Zr5Al2C3 (zirconium aluminum carbide) (R-3m) (uniaxially strained by -3% along [11-20]) was studied in DFT (r2SCAN), where its lattice constant c equals 52.14 Å, its density equals 5.576 g/cm³, its mean distance to the nearest neighbour equals 2.421 Å, its shortest distance from Zr to its first shell of neighbours equals 2.233 Å, its longest distance from Zr to its first shell of neighbours equals 2.399 Å and its mean transverse strain equals 0.604 %.